compound & space group & case & functional & remark & result \\
\hline
amorphous InGaZnO4 & - & Zn atom (bonded to 5 O; to 4 O without the defect; 3.74 Å from the defect) at an O vacancy (charge +2; the missing O was bonded to 1 In and 2 Ga; nearest metals Ga at 1.9 Å, Ga at 2.2 Å, In at 2.3 Å, Zn at 2.8 Å and Zn at 2.9 Å) & LAK on r2SCAN geometries & such values missed their lab check; a learned potential made the glass & ⁶⁷Zn quadrupole coupling C_Q (eQV_zz/h) 8.1 MHz \\
amorphous ternary oxide containing indium and zinc in a mole ratio of 1 to 2 & - & O atom (bonded to 1 In and 3 Zn at 1.91 to 2.09 Å), non-defective cell, melt-quench realization 1 & HSE06 on r2SCAN geometries & such values missed their lab check; a learned potential made the glass & C_Q(¹⁷O) 1.82 MHz \\
monoclinic HfO2 & P21/c & interstitial C, charge +1, C1 symmetry, local vibrational mode: the 2nd highest of 2, an asymmetric O-C-O stretch & RPBE at r2SCAN's lattice & its lab check passed, but had no case like this & harmonic frequency ω 864 1/cm \\
gaseous SiCl2(SMe2)⁻ & - & doublet, in loosely held pieces, anion of: dichloro(dimethyl sulfide)silicon & ωB97X-D3(BJ) & - & zero-point vibrational energy 2.164 eV \\
gallium(III) oxide & C2/m, No. 12 & isostructural with β-Ga2O3, b < c < a setting, β = 104°, uniaxial deformation normal to (100) without Poisson relaxation & r2SCAN & past the first instability in r2SCAN & smallest Christoffel matrix eigenvalue ρv² over all directions at 9% tensile strain -17.9 GPa \\
polar orthorhombic zirconium dioxide & - & Cu_i, μi = μi(pure element) for every species & HSE06 & a lower state may be missing; not checked against measurements & defect formation energy E^f for a mid-gap Fermi level 2.93 eV; most stable charge state with the Fermi level at midgap 1 e; formation energy at the VBM for charge state +3 -2.47 eV; formation energy at the VBM for charge state +2 -1.99 eV; formation energy at the VBM for charge state +1 0.17 eV; formation energy at the VBM for charge state -1 9.24 eV \\
amorphous In-Ga oxide (In:Ga = 1:1) & - & O atom (bonded to 3 In and 1 Ga; 3.94 Å from the defect) at an O vacancy (charge +2; the missing O was bonded to 2 In and 1 Ga; nearest metals In at 2.1 Å, In at 2.7 Å, Ga at 3.0 Å, Ga at 3.1 Å and Ga at 3.2 Å) & HSE06 on r2SCAN geometries & such values missed their lab check; a learned potential made the glass; includes a lasting rearrangement of the glass & C_Q(¹⁷O) 1.78 MHz \\
amorphous multicomponent oxide with In, Ga and Zn cations in a mole ratio of 3:1:1 & - & In atom (bonded to 6 O; 3.84 Å from the defect) at an O vacancy (charge 0; the missing O was bonded to 3 In and 1 Ga; nearest metals In at 1.7 Å, Ga at 1.7 Å, In at 2.6 Å, In at 2.8 Å and In at 3.5 Å) & LAK on r2SCAN geometries & such values missed their lab check, which had only other elements; a learned potential made the glass & ¹¹⁵In C_Q -182 MHz \\
isolated neutral Zr–Pb atom pair & - & lowest-energy state found, classical scattering from the repulsive branch, as a function of c.m. collision energy & scalar-relativistic Hartree-Fock & not checked against measurements & momentum-transfer cross section at 100 eV 5.89 Å²; momentum-transfer cross section at 300 eV 3.68 Å²; momentum-transfer cross section at 1000 eV 2.08 Å²; momentum-transfer cross section at 3000 eV 1.15 Å² \\
amorphous ternary oxide containing indium and zinc in a mole ratio of 5 to 1 & - & O atom (bonded to 4 In; 3.28 Å from the defect) at interstitial H (charge +1; as a hydroxyl; nearest metals In at 2.6 Å, In at 2.7 Å, In at 2.7 Å, In at 2.8 Å and In at 3.0 Å) & r2SCAN & such values missed their lab check; a learned potential made the glass & C_Q(¹⁷O) 1.56 MHz; electric field gradient asymmetry parameter 0.45 \\
interstitial H in amorphous In-Ga-Zn oxide (In:Ga:Zn = 1:1:4) & - & 156-atom sample no. 1 & HISS & a learned potential made the glass; not checked against measurements & thermodynamic transition level (+1/-1) below EC (most favorable site per charge state, only hydride configurations at q = -1) -0.52 eV; (+1/-1) charge transition level below the conduction band minimum, between the most stable site of each charge state -0.25 eV \\
the reaction Mo((CH3)3CN)2(N(CH3)2)* → Mo((CH3)3CN)2* + N(CH3)2* on Mo(321) & - & - & rev-vdW-DF2 & this method puts whole depositions too far uphill & ΔEr (each adsorbed species calculated separately) -1.21 eV \\
Ru(0001)-p(2×2)-O (θ = 1/4, hcp sites) & - & C atom (in C2H6N; bonded to 3 H and N; C-N 1.46 Å) of the adsorbed product of the step Hf(NMe2)4 → Hf(NMe2)3* + NMe2*, adsorbed at an areal density of 0.99/nm² & r2SCAN on r2SCAN+rVV10 geometries & the product may have lower forms & C Bader charge (ground state) 0.34 e; atoms-in-molecules (AIM) charge on C with the core vacancy present and its charge counted -0.77 e; extra electrons in the adsorbate's Bader volumes with the core hole relative to the ground state (overestimate of charge transfer) 0.61 \\
zinc-blende InP & F-43m & Ta on In's site, neutral, 2 unpaired electrons & HSE06 (partly with r2SCAN force constants) + T-matrix and Boltzmann transport & the same calculation in r2SCAN missed its lab check; leaves out scattering by the defect's spin or reorientation; from a small supercell, whose images affect the defect strongly & threshold defect concentration (10% decrease in lattice thermal conductivity κ_lat, 300 K) 1.4e+19 cm⁻³; threshold defect concentration (50% decrease in lattice thermal conductivity κ_lat, 300 K) 2e+20 cm⁻³ \\
gaseous BH2Et & - & name: ethylborane & CCSD(T)//ωB97X-D3(BJ) & - & vertical ionisation energy (VIE) 11.47 eV; adiabatic ionization energy 10.21 eV \\
amorphous multicomponent oxide with In, Ga and Zn cations in a mole ratio of 1:2:1 & - & O atom (of a hydroxyl; neighbours Ga at 1.85 Å (which has 4 O), In at 2.11 Å (6 O); H at 1.003 Å; 1.0 Å from the defect) at interstitial H (charge +1; as a hydroxyl; nearest metals Ga at 2.5 Å, Ga at 2.5 Å, In at 2.6 Å, Ga at 2.9 Å and Ga at 3.3 Å) & HSE06 ΔSCF on r2SCAN geometries & a learned potential made the glass; without the cell's charged background, about 0.2 eV higher per unit of positive charge & O 1s core-level shift (CLS) from the mean O binding energy in the pristine film 1.00 eV \\
polar orthorhombic HfO2 (space group 29) with cation-site Gd at 6.25% and compensating O vacancies on 1.56% of the O sublattice & - & (001) film, equibiaxial strain -3%, one SQS realization, cell contents Hf30Gd2O63 & r2SCAN+rVV10 & not checked against measurements & lattice parameter a 5.093 Å; b-axis lattice constant 4.885 Å; unit-cell parameter c 5.183 Å \\
titanium silicon carbide & P63/mmc, No. 194 & vacancy-assisted Ru migration, replacing silicon, with a silicon-site vacancy as its partner & RPBE on r2SCAN geometries & the same calculation in r2SCAN missed its lab check; a lower path may be missing & activation energy for diffusion with a frozen-in vacancy concentration 0.72 eV \\
near-interface Si dangling bond with three N back-bonds at Si3N4 on both polar faces of GaN & - & 5.1 Å into the amorphous Si3N4 from interface 2, the N face, (000-1), of GaN against Si3N4, total charge 0, reaction: among the atoms of Si-H + NH3, a step that breaks Si-H, Si-H and N-H and forms Si-H, Si-H and H-N & HISS & one path at one site in one model; not checked against measurements & E_rel of the initial state (ref. charge-neutral passivated site alone and free NH3) 0.72 eV; final-state energy EFS measured from the neutral passivated site and gas-phase NH3 at infinite separation 0.72 eV \\
polar orthorhombic Hf0.5Zr0.5O2 (space group 29) with cation-site Gd at 6.25% and compensating O vacancies on 1.56% of the O sublattice & - & (111) film, equibiaxial strain -3%, one SQS realization, cell contents Hf15Zr15Gd2O63 & r2SCAN+rVV10 & - & average Bader charge of Gd 2.19 e; average Bader charge of Hf 2.72 e; average Bader charge of Zr 2.68 e; average Bader charge of O -1.35 e \\
reaction AsO2(OH)(g) + e⁻ → AsO2⁻(g) + OH(g) & - & - & CCSD(T)//ωB97X-D3(BJ) & not checked against measurements & thermochemical threshold Eth(0 K) -0.28 eV \\
initially bare Ge(100), with buckled dimers (p(2×2)), after adsorbing 6.3 Cl per nm² & - & removal of one surface atom as GeCl4(g), 1.28 nm² cell & rev-vdW-DF2//r2SCAN+rVV10 & not checked against measurements; an upper bound & ΔE_removal at the most favorable site found, with any ligands drawn from the surface 3.66 eV \\
silicon carbide & P63mc, No. 186 & substitutional P on the Si site at the C core of the basal 90° Shockley partial dislocation, 4H polytype, Burgers vector 1/3⟨1-100⟩, line along ⟨11-20⟩, glide plane (0001), core structure: glide set, with the double-period reconstruction, one defect per 12.3 Å of line & r2SCAN & - & dNN(P), bulk, q = +1 1.82 Å; Löwdin partial charge of P in the bulk for the +1 charge state 1.30 e \\
gas-phase dissociative ionization e⁻ + HfF4(NMe3) → HfF3(NMe3) + F⁺ + 2 e⁻ & - & - & B2GP-PLYP-D3(BJ)//ωB97X-D3(BJ) & not checked against measurements & thermochemical threshold Eth(0 K) 24.44 eV \\